{"compound": "aqueous [YCl2(H2O)6]⁺", "system": "dodecahedral, singlet", "method": "ωB97M-V/SMD//B3LYP-D4 with no outer waters", "Y IAO atomic charge [e]": 1.23, "⟨q_IAO⟩ of the Cl ligands [e]": -0.61, "average net charge per water ligand from IAO population analysis [e]": 0.16, "maximum hydrogen IAO charge [e]": 0.435}